Computed values

formula, case, method, remark, "log10 defect diffusivity (cm²/s), 100 °C, EF at conduction band minimum, trapping at q = 0", "log10 defect diffusivity (cm²/s), 200 °C, EF at conduction band minimum, trapping at q = 0", "log10 defect diffusivity (cm²/s), 300 °C, EF at conduction band minimum, trapping at q = 0", "log10 defect diffusivity (cm²/s), 400 °C, EF at conduction band minimum, trapping at q = 0"
an O vacancy in amorphous InGaZnO4, 168-atom sample no. 1, HISS + transition-state theory with r²SCAN prefactors, a learned potential made the glass; not checked against measurements; the highest saddle's energy is only estimated, -29.7, -23.6, -19.6, -16.8